Simulation summary

With DFT-HSE06, we obtain for ZrO2 in the polar orthorhombic Pca2_1 structure with La replacing 6.25% and Ge replacing 3.12% of the cations, charge-balanced by vacancies on 1.56% of the O sites (zero pressure, one Zr29La2GeO63 SQS) (remark: not checked against measurements; the polar phase is strongly distorted) a lattice constant a of 5.283 Å, a lattice constant b of 5.101 Å and a lattice constant c of 5.131 Å.

With r2SCAN+rVV10, we obtain for the polar Pca2₁ phase of HfO2 with 12.5 cat.% Gd and 12.5 cat.% Ta (zero pressure, one Hf24Gd4Ta4O64 SQS) (remark: not checked against measurements) a lattice constant a of 5.257 Å, a lattice constant b of 5.054 Å and a lattice constant c of 5.079 Å.

Calculations on polar orthorhombic (Pca21) Hf0.5Zr0.5O2 with La on 6.25% of the cation sites and compensating vacancies on 1.56% of the O sites ((111) film at 0% biaxial strain, one quasi-random Hf15Zr15La2O63 cell) with r2SCAN+rVV10 (remark: not checked against measurements) yield a lattice constant a of 5.277 Å, a lattice constant b of 5.068 Å and a lattice constant c of 5.114 Å.

With DFT-r2SCAN, we obtain for tetragonal CuHf4P (P4/mcc, tetragonal) a lattice constant a of 6.439 Å and a lattice constant c of 5.227 Å.

Calculations on Ba-substituted rutile TiO2 (8-f.u. supercell, 2 Ba_Ti, 2 oxygen vacancies) (lowest arrangement found, stress-free, space group Ima2, the ideal rutile cell's axes a ≤ b) with DFT-PBEsol (remark: not checked against measurements; the rutile cell is probably only metastable; the rutile cell is partly reconstructed; functionals give different space groups) yield a lattice constant a of 4.871 Å, a lattice constant b of 4.871 Å, a lattice constant c of 3.427 Å, a volume per formula unit of 38.93 Å³ and a largest deviation of a cell angle from 90° of 16.8 degrees.

With r2SCAN+rVV10, we obtain for Hf0.5Zr0.5O2 in the polar orthorhombic Pca2_1 structure with Gd replacing 3.12% and Sc replacing 3.12% of the cations, charge-balanced by vacancies on 1.56% of the O sites (zero pressure, one Hf15Zr15GdScO63 SQS) (remark: not checked against measurements) a lattice constant a of 5.252 Å, a lattice constant b of 5.047 Å and a lattice constant c of 5.083 Å.

Calculations on anatase TiO2 ((100) film at -3% biaxial strain, space group Imma, the ideal anatase cell's axes) with r2SCAN+rVV10 (remark: not checked against measurements; its symmetry isn't settled) yield a lattice constant a of 3.866 Å, a lattice constant b of 3.662 Å, a lattice constant c of 9.242 Å and a volume per formula unit of 32.70 Å³.

Calculations on layered hexagonal phase of GaN containing magnesium at 4.17% and silicon at 4.17% of the cation sites, constrained to stay flat (zero pressure, one Ga44Mg2Si2N48 SQS) with DFT (LDA) (remark: not checked against measurements) yield a lattice constant a of 3.280 Å and a lattice constant c of 4.626 Å.

Calculations on layered hexagonal AlN (constrained planar) with 8.33% of the cations replaced by La in complete columns along the c axis (relaxed lattice, Al44La4N48 simulation cell) with r2SCAN+rVV10 (remark: not checked against measurements) yield a lattice constant a of 3.423 Å and a lattice constant c of 4.149 Å.

Calculations on cubic AlAu2Hf (Fm-3m, cubic) with DFT-r2SCAN (remark: the lattice has imaginary phonons at 295 K in one or more functionals) yield a lattice constant a of 6.573 Å. In experiments on AlAu2Hf (Fm-3m), a = 6.55 Å (Cu2AlMn type, from two-phase alloy of this nominal composition, X-ray powder diffraction).

With r2SCAN+rVV10, we obtain for wurtzite-structure ZnO containing 25 at.% lithium and 25 at.% indium relative to total cations (zero pressure, one Zn24Li12In12O48 SQS) (remark: not checked against measurements) a lattice constant a of 3.315 Å and a lattice constant c of 5.076 Å.

Calculations on layered hexagonal phase of AlN containing calcium at 12.5% and titanium at 12.5% of the cation sites, constrained to stay flat (zero pressure, one Al36Ca6Ti6N48 SQS) with DFT-r2SCAN (remark: not checked against measurements) yield a lattice constant a of 3.399 Å and a lattice constant c of 4.283 Å.

With DFT-r2SCAN, we obtain for Ca-doped polar orthorhombic HfO2 (Pca2₁) with Ca on 3.12% of cation sites and charge-compensating vacancies on 1.56% of O sites (film orientation (001), +1% biaxial strain, Hf31CaO63 simulation cell, one quasi-random structure) (remark: not checked against measurements) a lattice constant a of 5.303 Å, a lattice constant b of 5.084 Å and a lattice constant c of 5.049 Å.

Calculations on Al0.67Sc0.33N:Lu (16.7 cat%), layered hexagonal structure with the layers fixed flat (zero pressure, one Al24Sc16Lu8N48 SQS) with DFT-PBEsol (remark: not checked against measurements) yield a lattice constant a of 3.522 Å and a lattice constant c of 4.412 Å.

With DFT-r2SCAN, we obtain for the polar Pca2₁ phase of HfO2 with 6.25 cat.% La and 6.25 cat.% Ta (film orientation (001), +2% biaxial strain, Hf28La2Ta2O64 simulation cell, one quasi-random structure) (remark: not checked against measurements) a lattice constant a of 5.379 Å, a lattice constant b of 5.171 Å and a lattice constant c of 5.045 Å.

Calculations on a (110) superlattice of rutile TiO2 and HfO2 (2 and 2 cation planes in turn, stress-free, space group P-1, the ideal rutile cell's axes a ≤ b) with r2SCAN+rVV10 (remark: not checked against measurements) yield a lattice constant a of 4.726 Å, a lattice constant b of 4.732 Å, a lattice constant c of 3.111 Å, a volume per formula unit of 34.77 Å³ and a largest deviation of a cell angle from 90° of 1.4 degrees.